According to HISS, interstitial hydrogen in amorphous indium zinc oxide (In:Zn = 1:3) (153-atom supercell, sample 2, EF at the CBM, referenced to ½H2) (remark: a learned potential made the glass; not checked against measurements; includes a lasting rearrangement of the glass) has a formation energy at the energetically preferred site for a hydroxyl beside a pair of trapped electrons, net charge -1 of 0.08 eV.
According to ωB97M-V//ωB97X-D3(BJ), gaseous RhCp(thf) (name: (cyclopentadienyl)(tetrahydrofuran)rhodium) has a contribution of rhodium 4d atomic orbitals to the molecular orbital that loses an electron on vertical ionization of 48 %, a contribution of carbon 2p atomic orbitals to the molecular orbital that loses an electron on vertical ionization of 39 %, a contribution of rhodium 5s atomic orbitals to the molecular orbital that loses an electron on vertical ionization of 8 % and an RMS radius of the vertically ionized orbital of 1.8 Å.
At the scalar-relativistic LDA level, the Na + Ni system (two neutral atoms in free space) (energies in the center-of-mass system, collision at zero impact parameter, lowest state found) (remark: not checked against measurements) shows a distance of closest approach r0 at E = 1000 eV of 0.4203 Å and a distance of closest approach r0 at E = 3000 eV of 0.2772 Å.
At the DFT-r2SCAN level, a W-for-Hf substitution (W_Hf) in monoclinic hafnium oxide [P21/c, No. 14] (charge-state-specific ground-state geometry) (remark: not checked against measurements) shows a relaxation volume at charge +2, Fermi level at the top of the valence band of -5.7 Å3, a relaxation volume in charge state +2 with the Fermi level at the conduction band minimum of -3.9 Å3, a dΔE_f/dε for (001) in-plane biaxial strain (positive in tension), q = +2, εF = 0 at the VBM of 139 meV/% and a strain derivative of the defect formation energy under uniaxial tension along [100], charge state +2, Fermi level at the VBM of 104 meV/%.
According to BEEF-vdW + harmonic transition-state theory on rescaled rev-vdW-DF2 geometries and vibrations, penetration of atomic fluorine into the silicon-terminated (112) surface of tetragonal-phase MoSi2 (1.2 F atoms per nm², from the lowest-energy adsorption site to the lowest-energy subsurface site at depth ≤ 2.15 Å) (remark: not checked against measurements; the saddle leads to a state with a displaced host atom) has a log₁₀ k (T = 200 °C, k in s⁻¹) of -41.8, a log₁₀ k (T = 300 °C, k in s⁻¹) of -32.3 and a log₁₀ k (T = 400 °C, k in s⁻¹) of -25.7.
At the DFT-r2SCAN level, interstitially incorporated Ta in amorphous Ta50N32O18 (seeded in the largest open-volume sites and relaxed, site-averaged) (remark: this method missed its lab check; a learned potential made the glass; single hops understate the barrier to diffusion) shows a migration barrier of the lowest-energy single hop, relative to its starting site of 1.32 eV and a dissolution energy at the saddle point of the lowest-barrier hop, relative to bulk Ta of 1.21 eV.
At the r2SCAN on r2SCAN+rVV10 geometries level, a C atom (in C4H10O3P; bonded to 3 H and C) of reacted BuPO3H2 (split into C4H10O3P (on Si) and H (on O)) on surface of dried amorphous SiO2, with exposed Si atoms under strain and 1.4 free OH per square nanometre (surface concentration Γ = 0.69 nm⁻²) (remark: one small patch, and a learned potential made the glass; the surface is metastable, as it has a lower form; other products may be lower) shows a Bader atomic charge q(C) in the electronic ground state of 0.05 e, a q_Bader(C) with the core hole (hole charge included) of -1.10 e and a screening electrons gained by the adsorbate with the core hole (Bader count, which overstates charge transfer) of 0.04.
According to RPBE + transition-state theory with r2SCAN vibrations, Ru2Si [Pnma, No. 62] (exactly stoichiometric) (remark: the same calculation in r2SCAN missed its lab check on diffusion in compounds; a lower path may exist) has an activation energy for net-transport (non-tracer) diffusion of whole formula units along the a axis at 300 °C of 3.56 eV, a log10[Df.u. (cm² s⁻¹)] for net mass transport, not tracer diffusion, at 100 °C, ∥ a of -47.7, a log10[Df.u. (cm² s⁻¹)] for net mass transport, not tracer diffusion, at 300 °C, ∥ a of -31.1 and a log10[Df.u. (cm² s⁻¹)] for net mass transport, not tracer diffusion, at 400 °C, ∥ a of -26.4.